Cd3PbS6Sn2 in Pm | GGA-PBEsol | elastic Debye temperature: 229.2 K
Ag4AuCu in C2/m | GGA-PBEsol | elastic Debye temperature: 219.3 K
HfPb2 in Cmcm | HSE06 | elastic Debye temperature: 171.9 K
Ga3AlAs2Sb2 in Pmm2 | optPBE-vdW | elastic Debye temperature: 277.3 K
BaCa3Se4 in P4/mmm | GGA-PBEsol | elastic Debye temperature: 285.1 K
lanthanum aluminate (LaAlO3) in P21/m | r²SCAN | elastic Debye temperature: 479.1 K
C4MoTi2W in P2/m | GGA-PBEsol | elastic Debye temperature: 773.6 K
Si5Sn in I-4m2 | GGA-PBEsol | elastic Debye temperature: 465.2 K
AuBeCuSe4Si in I-4 | GGA-PBEsol | elastic Debye temperature: 243.1 K
CuIr2Ti in I4/mmm | GGA-PBEsol | elastic Debye temperature: 367.0 K
Hf2N3Ru in Immm | GGA-PBEsol | elastic Debye temperature: 382.7 K
Lu2SbTe in P4/mmm | GGA-PBEsol | elastic Debye temperature: 228.0 K
BaBiIO2 in I4mm | GGA-PBEsol | elastic Debye temperature: 205.8 K
CuLaSe2 in C2/m | r²SCAN | elastic Debye temperature: 216.1 K
CdCu2GeSeTe3 in Cm | GGA-PBEsol | elastic Debye temperature: 213.1 K
AlGaRu2 in P4/mmm | HSE12 | elastic Debye temperature: 498.2 K
Sn3Si5 in R3m | rev-vdW-DF2 | elastic Debye temperature: 353.9 K
CaPb4SSe4 in I4/m | PET-OMat-S (machine-learned potential) | elastic Debye temperature: 206.4 K
CSc4Se3 in Cmmm | GGA-PBEsol | elastic Debye temperature: 464.7 K
BeMg3S4 in Cm | SevenNet-l3i5 (machine-learned potential) | elastic Debye temperature: 412.6 K
C5Ta2W3 in Amm2 | GGA-PBEsol | elastic Debye temperature: 578.1 K
AgIn2LiTe4 in I-4 | GGA-PBEsol | elastic Debye temperature: 156.4 K
Cl2La2O3Pb2S in Pm | SevenNet-0+D3(BJ) (machine-learned potential) | elastic Debye temperature: 192.7 K
H4MgPt in Immm | GGA-PBEsol | elastic Debye temperature: 302.2 K